Calculated properties

Q: What does DFT-r2SCAN give for Co₂ZrPb (space group No. 225)?
A: The total magnetic moment per atom is 0.50 μ_B/atom.

Task: estimate the r²SCAN+rVV10 result for SnGe4Te5 (space group P1).
Answer: total magnetic moment per atom 0.00 μ_B/atom

Q: What does DFT-r2SCAN give for Li2Re2CN2 (space group P63/mmc)?
A: The volume per atom is 11.0 Å³ per atom.

Q: What does DFT-r2SCAN give for Na2Te (space group P63/mmc)?
A: The ρ is 3.46 g cm⁻³, the E_compound − E_competing phases is 72 meV atom⁻¹ and the cohesive energy of the solid is 2.53 eV/atom.
When Na2Te (Fm-3m) is measured, the density is 2.9 g/cm³ and the cohesive energy is 2.52 eV per atom (heats of formation).

Task: estimate the DFT-r2SCAN result for NaCdBi (space group No. 189).
Answer: ρ 6.76 g cm⁻³, cohesive energy of the solid 1.78 eV/atom and N(EF) 0.23 per eV per atom

Task: estimate the DFT-r2SCAN result for CrV₂O₄ (space group No. 109).
Answer: calculated Eg (direct) 0.78 eV

Task: estimate the r²SCAN+U result for K₃FeO₅ (space group No. 140).
Answer: volume per atom 16.8 Å³ per atom

Task: estimate the r²SCAN+rVV10 result for RbKAu2S6 (space group C2).
Answer: volume per atom 26.3 Å³ per atom

Task: estimate the DFT-PBE result for SrCuSn2 (space group Cmcm).
Answer: calculated band-gap energy 0.00 eV

Task: estimate the DFT-r2SCAN result for CsAg₂As (space group No. 141).
Answer: formation enthalpy -0.22 eV/atom

Task: estimate the DFT-r2SCAN result for LiAlF₄ (space group No. 63).
Answer: total magnetic moment per atom 0.00 μ_B/atom

Task: estimate the r²SCAN+U result for orthorhombic perovskite NaCoF₃.
Answer: maximum altermagnetic splitting ΔE_max 0.01 eV, mean altermagnetic spin-splitting energy ⟨ΔE⟩ 0.003 eV and stabilization energy of the best altermagnetic state over the best non-altermagnetic state 3.5 meV per magnetic atom

Task: estimate the DFT-r2SCAN result for Li₅AuAs₂ (space group No. 194).
Answer: shear modulus 19 GPa and Young's modulus E 49 GPa

Q: What does DFT-PBE give for Ca₄SmO(BO₃)₃ (space group No. 8)?
A: The formation enthalpy is -2.98 eV/atom.

Task: estimate the PBE force theorem, mean field result for Y₂Co₁₇ (space group No. 166) (transition: Curie).
Answer: Curie temperature TC in the mean-field approximation (force theorem) 1531 K

Task: estimate the DFT-r2SCAN result for NiRhZnGa (space group I-4m2).
Answer: volume per atom 12.7 Å³ per atom